crystal & space group & system & method & remark & result \\
\hline
hexagonal Mg$_2$CrMoN$_4$ & P$\bar{6}$m2 & superlattice period 1 + 1 & DFT (PBEsol) & - & electronic density of states near the Fermi level (within about 0.4 eV) 0.091 states/eV per atom \\
TaFe2Pt & P4/mmm & - & DFT (r2SCAN) & - & electronic density of states near the Fermi level (within about 0.4 eV) 0.520 states/eV per atom; spin polarization near the Fermi level -75.70 %; largest single-site spin moment (m$_{max}$) 2.009 μ_B \\
tetragonal YbPd$_2$Pt & P4/mmm & - & rVV10+SOC & - & electronic density of states near the Fermi level (within about 0.4 eV) 3.311 states/eV per atom \\
Hf2Zr2MnFe3 & P4mm & 2 + 2 superlattice & hybrid DFT (HSE06) & - & electronic density of states near the Fermi level (within about 0.4 eV) 0.573 states/eV per atom; spin polarization near the Fermi level -23.32 %; largest single-site spin moment (m$_{max}$) 2.844 μ_B \\
hexagonal HfTi$_6$In & P$\bar{6}$m2 & - & DFT (PBEsol) & - & electronic density of states near the Fermi level (within about 0.4 eV) 1.216 states/eV per atom \\
VIr2Si3 & R3m & - & vdW-DF-cx & - & electronic density of states near the Fermi level (within about 0.4 eV) 0.405 states/eV per atom \\
Nb5Cu & Cmmm & - & DFT (PBEsol) & - & electronic density of states near the Fermi level (within about 0.4 eV) 0.999 states/eV per atom \\
orthorhombic CoZnSn & Amm2 & - & rMS-RPBEl & - & electronic density of states near the Fermi level (within about 0.4 eV) 0.602 states/eV per atom \\
tetragonal CaPd$_2$GeSi & I4mm & - & rMS-RPBEl & - & electronic density of states near the Fermi level (within about 0.4 eV) 0.502 states/eV per atom \\
tetragonal VGe$_2$ & I4/mmm & - & DFT (PBEsol) & - & electronic density of states near the Fermi level (within about 0.4 eV) 0.468 states/eV per atom \\
rhombohedral TaWRu$_4$In$_2$ & R$\bar{3}$m & superlattice period 1 + 1 & v2-sregTM & - & electronic density of states near the Fermi level (within about 0.4 eV) 0.819 states/eV per atom \\
trigonal Fe$_3$Ni$_3$C$_2$ & P321 & superlattice period 1 + 1 & DFT (LDA) & - & electronic density of states near the Fermi level (within about 0.4 eV) 1.081 states/eV per atom; spin polarization near the Fermi level -24.70 %; largest single-site spin moment (m$_{max}$) 1.153 μ_B \\
tetragonal NbRu$_2$Zn & P4/mmm & - & DFT (LDA) & - & electronic density of states near the Fermi level (within about 0.4 eV) 0.610 states/eV per atom \\
monoclinic HfNbSi$_2$C$_4$ & Pm & superlattice period 1 + 1 & MN15-L & - & electronic density of states near the Fermi level (within about 0.4 eV) 0.271 states/eV per atom \\
tetragonal Ca$_2$PtRhSi$_2$ & P$\bar{4}$m2 & superlattice period 1 + 1 & WC & - & electronic density of states near the Fermi level (within about 0.4 eV) 0.570 states/eV per atom \\
AlAu$_{2}$Ga$_{4}$InLa$_{2}$ & #25 & 2/2 superlattice & HISS & - & electronic density of states near the Fermi level (within about 0.4 eV) 0.212 states/eV per atom \\
Pd2S & P63/mmc & - & DFT (LDA) & - & electronic density of states near the Fermi level (within about 0.4 eV) 0.538 states/eV per atom \\
orthorhombic FeNi$_5$ & Cmmm & - & DFT (r2SCAN) & - & electronic density of states near the Fermi level (within about 0.4 eV) 0.782 states/eV per atom; spin polarization near the Fermi level -64.12 %; largest single-site spin moment (m$_{max}$) 3.118 μ_B \\
monoclinic Cu$_5$Au$_5$Sn$_2$ & P2$_1$ & superlattice period 2 + 2 & DFT (r2SCAN) & - & electronic density of states near the Fermi level (within about 0.4 eV) 0.272 states/eV per atom \\
Sr2Mg4CuAu & Amm2 & 1 + 1 superlattice & BEEF-vdW & - & electronic density of states near the Fermi level (within about 0.4 eV) 0.545 states/eV per atom \\
Ta4VW & Pmmm & 1 + 1 superlattice & LDA (VWN) & - & electronic density of states near the Fermi level (within about 0.4 eV) 1.250 states/eV per atom \\
tetragonal Sc$_6$In$_2$CN & P4/mmm & superlattice period 1 + 1 & vdW-DF-cx & - & electronic density of states near the Fermi level (within about 0.4 eV) 0.379 states/eV per atom \\
ZrGe2 & Cmcm & - & DFT (PBEsol) & - & electronic density of states near the Fermi level (within about 0.4 eV) 0.287 states/eV per atom \\
orthorhombic ZrTiS$_2$ & Pmma & superlattice period 1 + 1 & DFT (PBEsol) & - & electronic density of states near the Fermi level (within about 0.4 eV) 0.484 states/eV per atom \\
tetragonal CuPdSn & I4/mmm & - & optB88-vdW & - & electronic density of states near the Fermi level (within about 0.4 eV) 0.382 states/eV per atom \\
tetragonal SrPt$_2$GeSi & P4/nmm & - & WC & doubtful: the cells may differ in a second way, such as a distortion that only some of them made, so their differences needn't come from the stated change & electronic density of states near the Fermi level (within about 0.4 eV) 0.477 states/eV per atom \\
monoclinic Sc$_6$BC & P2/c & superlattice period 2 + 2 & DFT (PBEsol) & - & electronic density of states near the Fermi level (within about 0.4 eV) 1.315 states/eV per atom \\
monoclinic TiWCoCu & Pm & - & DFT (r2SCAN) & - & electronic density of states near the Fermi level (within about 0.4 eV) 0.604 states/eV per atom; spin polarization near the Fermi level -6.75 % \\
tetragonal LaPtGaN & P4/nmm & - & DFT (r2SCAN) & - & electronic density of states near the Fermi level (within about 0.4 eV) 0.301 states/eV per atom \\
rhombohedral TaSe$_2$ & R$\bar{3}$m & - & r2SCAN+D3(BJ) & - & electronic density of states near the Fermi level (within about 0.4 eV) 0.471 states/eV per atom \\
trigonal CMo$_2$ & P$\bar{3}$m1 & - & rev-vdW-DF2 & - & electronic density of states near the Fermi level (within about 0.4 eV) 0.540 states/eV per atom \\
tetragonal MnCoFe$_2$ & P4/mmm & superlattice period 1 + 1 & PBEsol+SOC & - & electronic density of states near the Fermi level (within about 0.4 eV) 1.184 states/eV per atom; largest single-site spin moment (m$_{max}$) 2.283 μ_B; largest orbital moment magnitude on any atom 0.069 μ_B \\